DFT results

[PET-OMat-S (machine-learned potential)] Mn2Pd9Al (space group P4/mmm), Vac_Pd (q = 0) defect (site 3 of 4), 48-atom supercell, referenced to the pure elements: formation energy = 1.48 eV
[r2SCAN] Ti5Ta3C4 (space group R3m), Vac_Ti (q = 0) defect (site 3 of 3), 24-atom supercell, referenced to the pure elements: formation energy = 4.58 eV